Relaxed structures from a DFT study of a free-standing (101) film of 5 cation layers cut from tetragonal (P42/nmc) Hf0.5Zr0.5O2; indexed on a 3.6 × 3.6 × 5.2 Å cell, Hf and Zr in alternate planes, with 4 × (O replaced by NH) on each face per 45 Å² cell

They can include metastable forms, forms that only their symmetry keeps from distorting, and reference structures, such as a clean host or a free molecule. Many lattices were held, and may come from another functional. Learned potentials proposed many of the starting structures, and made any amorphous part.

A film (8 H, 10 Hf, 8 N, 32 O and 10 Zr atoms), relaxed in r2SCAN+rVV10:
68
Lattice="7.1594 0 0 3.5797 6.2971 0 0 0 29.8" pbc="T T F"
H 3.578 0.259 7.008
H 7.157 0.259 7.008
H 5.366 3.719 7.115
H 8.946 3.72 7.115
N 3.578 0.311 8.029
N 7.158 0.311 8.029
N 5.368 3.686 8.138
N 8.947 3.686 8.138
Hf 3.577 4.647 9.029
Hf 7.157 4.647 9.029
Zr 1.787 1.454 9.088
Zr 5.367 1.454 9.088
O 3.578 2.369 9.739
O 7.158 2.369 9.739
O 5.368 5.806 9.9
O 8.947 5.806 9.9
O 3.579 4.463 11.099
O 7.158 4.463 11.099
O 1.788 1.652 11.352
O 5.368 1.652 11.352
Hf 3.578 2.562 11.942
Hf 7.158 2.562 11.942
Zr 5.368 5.684 11.988
Zr 8.948 5.684 11.988
O 3.578 0.268 12.587
O 7.158 0.268 12.587
O 5.368 3.771 12.816
O 8.947 3.771 12.815
O 3.577 2.369 14.026
O 7.158 2.369 14.026
O 5.368 5.916 14.311
O 8.947 5.916 14.311
Hf 3.578 0.494 14.891
Hf 7.158 0.494 14.891
Zr 5.367 3.614 14.909
Zr 8.947 3.614 14.909
O 3.578 4.501 15.504
O 7.157 4.501 15.504
O 1.787 1.725 15.762
O 5.367 1.726 15.762
O 3.578 0.321 16.975
O 7.157 0.321 16.975
O 5.367 3.855 17.227
O 8.947 3.856 17.227
Hf 3.578 4.72 17.814
Hf 7.157 4.72 17.814
Zr 1.788 1.548 17.859
Zr 5.367 1.548 17.859
O 3.577 2.477 18.455
O 7.157 2.478 18.455
O 5.366 5.929 18.701
O 8.946 5.929 18.701
O 3.578 4.587 19.895
O 7.157 4.587 19.895
O 1.788 1.761 20.056
O 5.368 1.762 20.056
Hf 3.579 2.657 20.705
Hf 7.158 2.657 20.705
Zr 5.368 5.76 20.777
Zr 8.948 5.76 20.778
N 3.578 0.476 21.668
N 7.157 0.476 21.668
N 5.367 3.761 21.772
N 8.946 3.762 21.771
H 3.579 0.441 22.691
H 7.159 0.441 22.691
H 5.367 3.824 22.792
H 8.947 3.824 22.791

A film (8 H, 10 Hf, 8 N, 32 O and 10 Zr atoms), relaxed in r2SCAN+rVV10:
68
Lattice="7.1594 0 0 3.5797 6.2971 0 0 0 29.8" pbc="T T F"
H 7.131 0.372 6.979
H 8.289 5.913 7
H 3.262 0.302 7.05
H 5.387 3.607 7.07
N 7.6 6.283 7.656
N 7.143 0.359 8
N 5.349 3.616 8.091
O 8.969 3.663 8.395
Hf 3.647 4.674 8.99
Zr 5.37 1.423 9.083
Hf 7.146 4.549 9.101
Zr 1.638 1.519 9.202
O 3.556 2.122 9.624
O 7.061 2.426 9.761
N 5.465 5.807 9.779
O 8.937 5.824 9.901
O 3.583 4.363 11.017
O 7.229 4.428 11.175
O 5.358 1.647 11.384
O 1.727 1.705 11.352
Zr 5.374 5.67 11.855
Hf 3.561 2.516 11.979
Hf 7.096 2.55 12.031
Zr 8.929 5.674 11.999
O 7.171 0.228 12.566
O 3.542 0.29 12.557
O 5.359 3.779 12.816
O 9.006 3.771 12.865
O 3.61 2.357 14.042
O 7.145 2.356 14.059
O 8.932 5.946 14.299
O 5.369 5.896 14.385
Hf 3.563 0.487 14.922
Hf 7.16 0.464 14.915
Zr 5.358 3.634 14.921
Zr 8.949 3.615 14.936
O 3.557 4.508 15.521
O 7.173 4.494 15.525
O 1.798 1.737 15.778
O 5.366 1.737 15.799
O 3.566 0.32 16.999
O 7.172 0.322 16.992
O 5.363 3.88 17.238
O 8.948 3.854 17.269
Hf 3.576 4.727 17.848
Hf 7.155 4.721 17.839
Zr 1.787 1.557 17.882
Zr 5.366 1.557 17.875
O 3.585 2.483 18.477
O 7.148 2.483 18.474
O 5.363 5.937 18.736
O 8.951 5.941 18.719
O 3.57 4.592 19.923
O 7.164 4.594 19.918
O 1.787 1.78 20.074
O 5.367 1.765 20.09
Hf 3.579 2.662 20.732
Hf 7.158 2.665 20.731
Zr 5.368 5.769 20.807
Zr 8.948 5.771 20.798
N 3.573 0.484 21.693
N 7.162 0.484 21.693
N 5.368 3.773 21.796
N 8.945 3.77 21.801
H 3.576 0.445 22.716
H 7.161 0.447 22.716
H 5.37 3.836 22.816
H 8.944 3.835 22.821

A film (8 H, 10 Hf, 8 N, 32 O and 10 Zr atoms), relaxed in r2SCAN+rVV10:
68
Lattice="7.1594 0 0 3.5797 6.2971 0 0 0 29.8" pbc="T T F"
H 3.582 0.308 7.008
H 4.669 5.989 7.042
H 6.804 0.364 7.07
H 5.345 3.709 7.097
N 0.384 0.034 7.695
N 3.626 0.295 8.029
N 5.414 3.643 8.115
O 8.912 3.712 8.289
Hf 7.199 4.603 8.98
Zr 1.825 1.446 9.15
Zr 5.197 1.562 9.132
Hf 3.53 4.508 9.111
O 7.138 2.227 9.662
N 3.541 2.447 9.75
O 9.11 5.862 9.816
O 5.359 5.784 9.893
O 7.251 4.422 11.007
O 3.584 4.5 11.188
O 1.779 1.626 11.391
O 5.354 1.641 11.393
Hf 3.558 2.574 11.947
Hf 7.151 2.546 11.951
Zr 5.353 5.697 11.992
Zr 8.968 5.696 11.954
O 3.581 0.22 12.578
O 7.162 0.293 12.595
O 5.436 3.783 12.801
O 8.94 3.772 12.817
O 3.608 2.362 14.028
O 7.167 2.37 14.027
O 5.37 5.914 14.313
O 8.961 5.918 14.299
Hf 3.589 0.482 14.883
Hf 7.162 0.496 14.897
Zr 5.385 3.613 14.905
Zr 8.958 3.617 14.904
O 3.588 4.498 15.498
O 7.173 4.505 15.5
O 1.798 1.728 15.756
O 5.392 1.723 15.764
O 3.588 0.32 16.968
O 7.176 0.316 16.979
O 5.382 3.859 17.217
O 8.96 3.853 17.229
Hf 3.592 4.715 17.812
Hf 7.171 4.721 17.815
Zr 1.802 1.547 17.853
Zr 5.382 1.546 17.857
O 3.594 2.476 18.452
O 7.168 2.477 18.451
O 5.386 5.927 18.702
O 8.955 5.929 18.698
O 3.588 4.586 19.892
O 7.174 4.583 19.895
O 1.801 1.763 20.051
O 5.382 1.758 20.057
Hf 3.592 2.655 20.703
Hf 7.173 2.654 20.703
Zr 5.383 5.758 20.777
Zr 8.961 5.758 20.775
N 3.59 0.474 21.666
N 7.173 0.473 21.666
N 5.379 3.761 21.769
N 8.961 3.759 21.772
H 3.591 0.441 22.689
H 7.174 0.438 22.689
H 5.378 3.824 22.789
H 8.964 3.822 22.792

A film (8 H, 10 Hf, 8 N, 32 O and 10 Zr atoms), relaxed in r2SCAN+rVV10:
68
Lattice="7.1594 0 0 3.5797 6.2971 0 0 0 30.2" pbc="T T F"
H 6.015 5.515 7.014
H 6.898 0.097 7.199
H 3.718 0.185 7.16
H 8.815 4.079 7.153
N 6.565 6.028 7.7
N 8.901 3.806 8.134
N 7.043 0.116 8.213
O 5.444 3.527 8.407
Hf 3.62 4.291 9.027
Zr 1.75 1.175 9.117
O 3.573 2.066 9.151
Zr 5.57 1.487 9.269
Hf 7.165 4.399 9.25
N 7.345 2.333 9.845
O 5.299 5.591 10.053
O 8.475 5.923 10.08
O 3.136 4.049 10.96
O 2.022 1.491 11.443
O 5.309 1.974 11.372
O 7.045 4.344 11.477
Hf 7.327 2.323 11.956
Zr 8.973 5.452 12.013
Zr 5.524 5.715 12.132
O 7.131 0.171 12.156
Hf 3.609 2.496 12.297
O 3.78 0.298 12.801
O 8.911 3.559 13.046
O 4.833 4.034 13.145
O 6.681 2.098 13.978
O 1.76 0.106 14.315
O 3.511 2.326 14.438
O 9.173 5.821 14.413
Hf 3.741 0.318 14.966
Zr 5.426 3.435 15.023
Zr 9.115 3.744 15.114
O 7.142 4.508 15.126
Hf 7.206 0.545 15.237
O 3.786 4.618 15.773
O 5.31 1.543 16.057
O 1.264 2.086 16.137
O 3.147 0.123 16.966
O 5.613 3.815 17.337
O 8.935 4.44 17.305
O 7.109 0.355 17.424
Hf 3.752 4.629 17.925
Zr 1.857 1.413 18.027
Zr 5.528 1.753 18.09
O 3.586 2.542 18.131
Hf 7.208 4.822 18.214
O 7.348 2.653 18.725
O 5.321 5.768 18.981
O 4.854 0.078 19.164
O 3.205 4.522 19.991
N 2.029 1.713 20.226
O 5.391 2.396 20.359
O 7.11 4.646 20.374
Hf 7.437 2.596 20.824
Zr 8.942 5.782 21.034
Zr 5.504 6.055 20.999
Hf 3.554 2.792 21.111
O 7.126 0.59 21.551
N 3.716 0.624 22.041
N 8.896 3.747 22.109
N 4.792 4.317 22.447
H 5.58 3.899 22.945
H 3.686 0.504 23.057
H 8.809 3.812 23.124
H 4.206 4.702 23.186

A film (8 H, 10 Hf, 8 N, 32 O and 10 Zr atoms), relaxed in r2SCAN+rVV10:
68
Lattice="7.1594 0 0 3.5797 6.2971 0 0 0 30.2" pbc="T T F"
H 9.476 5.579 6.991
H 7.078 0.379 7.141
H 5.281 4.987 7.241
H 5.267 3.374 7.267
N 9.991 6.127 7.676
N 5.31 4.191 7.875
O 8.952 3.534 8.354
O 3.402 0.174 8.459
O 6.99 2.158 9.091
Hf 7.233 4.408 9.079
Zr 5.236 1.034 9.229
Zr 1.865 1.534 9.299
Hf 3.437 4.507 9.277
O 3.773 2.478 9.627
O 4.819 5.917 9.916
N 8.862 5.52 10.081
O 6.666 4.137 10.955
N 1.778 1.762 11.324
O 5.402 1.561 11.448
O 3.55 4.326 11.412
Zr 5.308 5.641 11.951
Hf 3.609 2.392 12.107
Hf 7.149 2.494 12.23
Zr 9.033 5.672 12.155
O 3.546 0.116 12.596
O 7.2 0.287 12.758
O 5.381 3.75 13.044
O 8.618 3.849 13.009
O 3.354 2.281 14.112
O 7.111 2.315 14.28
O 8.962 5.946 14.49
O 5.342 5.934 14.585
Hf 3.587 0.444 15.13
Hf 7.154 0.46 15.143
Zr 8.906 3.625 15.067
Zr 5.406 3.687 15.069
O 7.167 4.536 15.648
O 3.556 4.43 15.695
O 5.21 1.798 15.916
O 1.666 1.791 16.082
O 3.59 0.318 17.151
O 6.859 0.263 17.18
O 5.42 3.845 17.447
O 8.906 4.025 17.611
Zr 5.337 1.623 17.965
Hf 3.66 4.721 18.027
Zr 1.798 1.696 18.114
Hf 7.097 4.785 18.252
O 3.597 2.582 18.752
O 5.33 6.04 18.783
N 7.137 2.357 18.871
O 8.393 6.274 19.257
N 3.458 4.893 20.096
O 6.632 4.49 20.299
O 1.971 1.631 20.547
Hf 7.222 2.576 20.889
Hf 3.415 3.079 20.949
Zr 5.201 5.888 20.923
O 5.186 2.002 21.073
Zr 8.986 5.997 21.124
O 8.758 3.878 21.741
O 7.133 0.611 21.835
N 7.067 6.213 22.384
N 4.529 4.221 22.522
H 3.435 0.73 22.996
H 7.046 5.411 23.013
H 5.204 3.675 23.05
H 4.016 4.768 23.209
